Simulation summary

With r²SCAN+U, we obtain for BaCuFeO₃ (space group No. 33) a net moment of 0.0 μB/atom.
Calculations on BaMn3Se4 (space group P3121) with r2SCAN (remark: the magnetic order is undecided) yield a net moment of 0.2 μB/atom.
Calculations on ThMo₂Tc₃O₁₄ (space group No. 166) with r²SCAN+U yield a net moment of 0.0 μB/atom.
With r²SCAN+rVV10, we obtain for BiScSnO₅ (space group No. 36) a net moment of 0.0 μB/atom.